[ωB97M-V with measured sublimation enthalpies and rev-vdW-DF2's formation energy of the solid] reaction Co(CH2CHCH2)(CO)3(g) + SiH3Cl(g) → CoSi(s) + 1/2 C2H4(g) + C2H2(g) + 3 CO(g) + 3/2 H2(g) + HCl(g) (remark: this method missed its lab check): reaction enthalpy at 298 K = 1.53 eV
[r2SCAN ΔSCF on r2SCAN+rVV10 geometries] adsorbate-free Pt(111), Si atom (in C3H9Si; bonded to 3 C, and to Pt of the surface) of the adsorbed product of the step SiMe3(NMe2) → SiMe3* + NMe2*, 0.94 nm⁻² coverage (remark: not checked against measurements; the program warned about the relaxation's electronic state; the product may have lower forms): core-level Si 2p3/2 binding-energy shift (relative to Si bonded to N and 3 C in gaseous SiMe3(NMe2), after adding the adsorbate-free surface's work function) = -0.89 eV, initial-state part of the Si 2p3/2 shift (relative to Si bonded to N and 3 C in gaseous SiMe3(NMe2), after adding the adsorbate-free surface's work function) = 1.54 eV, final-state (screening) part of the Si 2p3/2 shift (relative to Si bonded to N and 3 C in gaseous SiMe3(NMe2), after adding the adsorbate-free surface's work function) = -2.43 eV
[RPBE] diffusion of the Cu self-interstitial along the coincidence interface of Al-terminated θ-CuAl2(001) with O-terminated α-quartz SiO2(0001), coincidence-site match of 3:5 surface cells, θ = 15°, SiO2 strain 3.5%, -0.4% (remark: the same calculation in r2SCAN missed its lab check; an idealized interface): segregation energy from the same defect in bulk CuAl2 (negative if bound) = -1.03 eV
[scalar-relativistic LDA] an isolated pair of neutral Ru atoms, lowest electronic state found, head-on collision, by centre-of-mass energy (remark: not checked against measurements): distance of closest approach (at 1 eV) = 1.572 Å, distance of closest approach (at 3 eV) = 1.537 Å, distance of closest approach (at 10 eV) = 1.449 Å, distance of closest approach (at 30 eV) = 1.312 Å, distance of closest approach (at 100 eV) = 1.109 Å, distance of closest approach (at 300 eV) = 0.904 Å
[HISS] InGaZnO4 [P2/m], N-for-O substitution, cation-ordered structure, O site coordinated by 2 Ga + 2 Zn, average distance 1.99 Å, total magnetic moment 1 μB for q = +2 and 2 μB for q = +1, metastable configuration for q = +1 (remark: one charge is never the lowest (negative U); such values missed their lab check): relaxation energy (charge +2, from the geometry of charge +1) = 1.23 eV, Huang Rhys factor (charge +2, from the geometry of charge +1) = 46, effective phonon energy (charge +2, along the +2/+1 configuration coordinate) = 23 meV, effective phonon energy (charge +1, along the +2/+1 configuration coordinate) = 21 meV, emission width at 0 K (hole capture at charge +1) = 0.49 eV
[r2SCAN on HSE06 geometries] α-quartz SiO2, Y-for-Si substitution, charge +1, spin 1, about C1 symmetry, nucleus: Si with 4 O at 1.60 to 1.66 Å, 1.66 Å from the atom with the most spin (remark: a lower, rearranged state exists): net spin on the atom (in its Voronoi cell) = -0.001 electrons
[r2SCAN-D4/SMD//B3LYP-D4 with no outer waters] the aqueous equilibrium [Ru(H2O)6]³⁺ + C6H4NO2⁻ ⇌ [Ru(C6H4NO2)(H2O)4]²⁺ + 2 H2O, ligand, in any protonation state: picolinate (remark: the same calculation in ωB97M-V/SMD missed its lab check; the method's mean absolute error on like measurements is 8.8 log units): log10 of the binding constant at 25 °C = 30.7
[B2GP-PLYP-D3(BJ)//ωB97X-D3(BJ)] Cl-atom loss on electron ionization of gaseous ZnCl2(C2H4) (products: ZnCl(C2H4)⁺ + Cl + 2 e⁻) (remark: not checked against measurements): thermochemical threshold energy at 0 K = 10.98 eV
[B2GP-PLYP-D3(BJ)//ωB97X-D3(BJ)] gas-phase dissociative ionization e⁻ + Ge(OH)(hfac) → Ge(hfac) + OH⁺ + 2 e⁻, hfac: hexafluoroacetylacetonato (remark: not checked against measurements): thermochemical threshold energy at 0 K = 16.78 eV
[DD-PBE0] oxygen interstitial defect in amorphous In-Ga-Zn oxide of metal composition In:Ga:Zn = 1:3:6, at a site where it rests at charge 0 as a peroxide ion, with O bonded to Ga at 1.92 Å, Zn at 2.02 Å, and O bonded to Zn at 2.05 Å, Zn at 2.06 Å, In at 2.65 Å, Fermi level at the conduction band minimum, against ½O2 (remark: a learned potential made the glass; not checked against measurements, and a related check on crystals missed; one site in one model): formation energy (charge 0) = 1.17 eV, formation energy (charge -2) = -2.05 eV
[HSE06 on r2SCAN geometries] cubic In2O3 (space group Ia-3) in which Cl replaces 2.08% of the O atoms (9.5×10²⁰ cm⁻³), neutral dopants in a periodic supercell, undoped r2SCAN lattice parameters, without SOC (remark: not checked against measurements): dopant scattering potential for electrons (rms matrix element times cell volume, between states 0.62 Å⁻¹ apart and 1.21 eV from the band edge) = 17 eV Å³
[r2SCAN+rVV10] Mg-doped, O-deficient tetragonal ZrO2 (P42/nmc) with Mg on 3.12% of cation sites and compensating vacancies on 1.56% of O sites, in-plane lattice fixed to the polar phase's (001) plane at -1% biaxial strain, most stable orientation of this phase, one Zr31MgO63 special quasirandom structure: mean Bader charge of Mg = 1.77 e, mean Bader charge of Zr = 2.69 e, mean Bader charge of O = -1.35 e